Calculated properties

Compound	Case	Theory	Remark	Binding energy Eb (> 0 if bound) with respect to the F interstitial 7.1 Å deep in Ge, for EF at the Ge VBM [eV]	E_bind w.r.t. interstitial F lying 7.1 Å into the Ge (mid-gap Fermi energy in Ge, positive for exothermic binding) [eV]	Binding energy with respect to the fluorine interstitial 7.1 Å deep in the germanium (positive when bound) for a Fermi level at the germanium conduction band edge [eV]
Si dangling bond (backed by two O and one Ge) with added F near the interface of SiO2 on Ge(001)	1.1 Å into the amorphous SiO2 from interface 2	DFT (r2SCAN)	one site in one model; the site was built around H, so may be tight; a lower structure may be missing; not checked against measurements	2.85	2.85	2.85